Simulation summary

1. Ge$_9$C (R3m): DFT-PBEsol electronic density of states near the Fermi level (within about 0.2 eV) 0.080 states/eV per atom
2. L1₂-ordered AgPd$_3$, -2.25% (001) biaxial strain: optB88-vdW electronic density of states near the Fermi level (within about 0.2 eV) 1.063 states/eV per atom, average of the two in-plane principal stresses (tension taken as positive) -3.773 GPa
3. gamma-Rh$_2$SrAs$_2$: DFT-r2SCAN electronic density of states near the Fermi level (within about 0.2 eV) 0.621 states/eV per atom, shear modulus (VRH average) 34.05 GPa, Hill-averaged Young's modulus 90.21 GPa, elastic constant C$_{11}$ 158.1 GPa, elastic constant C$_{12}$ 64.77 GPa, elastic constant C$_{13}$ 64.19 GPa
4. GaCuAgSc (F$\bar{4}$3m): DFT-HSE06 electronic density of states near the Fermi level (within about 0.2 eV) 0.276 states/eV per atom, ⟨v$_F$⟩ 7.520 10⁵ m/s, shear modulus (VRH average) 28.29 GPa, Hill-averaged Young's modulus 77.65 GPa, elastic constant C$_{11}$ 116.7 GPa, elastic constant C$_{12}$ 93.89 GPa
5. AlNi$_2$Pd (P4/mmm), -0.5% strain applied along the [001] axis: WC electronic density of states near the Fermi level (within about 0.2 eV) 1.010 states/eV per atom, ⟨v$_F$⟩ 2.442 10⁵ m/s, DOS spin polarization near E$_F$ -23.65 %, maximum site-projected spin moment 0.215 Bohr magnetons
6. Mg3GeN (Pm-3m): DFT-PBEsol electronic density of states near the Fermi level (within about 0.2 eV) 0.568 states/eV per atom
7. PtTa2S4Se2 (C2/m): DFT (LDA) electronic density of states near the Fermi level (within about 0.2 eV) 0.172 states/eV per atom
8. RhPdZnAl (P4mm), at 3 GPa: DFT-PBEsol electronic density of states near the Fermi level (within about 0.2 eV) 0.296 states/eV per atom, ⟨v$_F$⟩ 6.050 10⁵ m/s